Compound; Space group; Theory; Compression modulus [GPa]
monoclinic PtNiAs4; P2_1/c, #14; PBE; 122
WIrO4; Cmmm; PBEsol; 299
YAl3P2N2; Cm; MACE-MPA-0 (machine-learned potential); 91
tetragonal ordered Ta0.5Nb0.5Se4; P422, #89; PET-MAD-S 1.6 (machine-learned potential); 44
tetragonal ordered Al0.5Ga0.5As; P4/mmm, #123; PBEsol; 87
orthorhombic Na4SeSO8; F222, #22; PBEsol; 41
monoclinic NbYO4; P2_1, #4; PBE; 131
tetragonal CdFeNa2As2; P-4m2, #115; SevenNet-0 (machine-learned potential); 24